Simulation summary

Formula; Space group; Case; Functional; Remark; Effective activation energy at 300 °C of diffusion by the Ti vacancy, formation plus migration (in the basal plane) [eV]
Ti5Si3; P63/mcm; 0.2 atomic percent excess titanium; r2SCAN + dilute-defect thermodynamics; this method missed its lab check on diffusion in compounds; 6.45